DD-PBE0 on HSE06 geometries run on GaN, complex formed by Fe substituting for Ga and a vacancy on the N sublattice, charge +1, spin 5/2, about Cs symmetry, nucleus: Ga with 4 N at 1.94 to 1.97 Å, 3.18 Å from the atom with the most spin, mean of 2 alike (remark: the isotropic part lacks core polarization) finished: isotropic hyperfine parameter a(⁶⁹Ga) = 8.67 MHz, ⁶⁹Ga anisotropic hyperfine parameter b (A∥ = a + 2b) = 1.18 MHz